Calculated properties

| formula | case | method | proportion of La 5d character in the extra electron's orbital in the optimised anion structure [%] | proportion of La 6s character in the extra electron's orbital in the optimised anion structure [%] | proportion of H 1s character in the extra electron's orbital in the optimised anion structure [%] | fraction of the relaxed anion's excess-electron orbital outside the occupied free-atom shells [%] | excess-electron orbital RMS radius (optimised anion) [angstrom] |
|---|---|---|---|---|---|---|---|
| gaseous LaCl3(AsH3) | name: (arsine)trichlorolanthanum | ωB97M-V//ωB97X-D3(BJ) | 48 | 28 | 5 | 13 | 2.4 |